{"compound": "W2Co", "space_group": "I4/mcm", "system": "(101) surface, 3.7 Å film", "method": "r2SCAN", "DOS near EF (about ±0.2 eV) [states/eV per atom]": 1.165}
{"compound": "Ni7Zn3", "space_group": "C2/m", "system": "(010) surface, 3.6 Å film", "method": "PBEsol", "DOS near EF (about ±0.2 eV) [states/eV per atom]": 1.467, "near-EF spin polarization [%]": -58.20, "maximum local spin moment [μ_B]": 0.447}
{"compound": "(110) MoRuAl surface", "space_group": "No. 107", "system": "4.2 Å thick", "method": "PBEsol", "DOS near EF (about ±0.2 eV) [states/eV per atom]": 0.840}
{"compound": "(110) IrGe2 surface", "space_group": "No. 225", "system": "4.2 Å thick", "method": "r2SCAN+SOC", "DOS near EF (about ±0.2 eV) [states/eV per atom]": 0.494}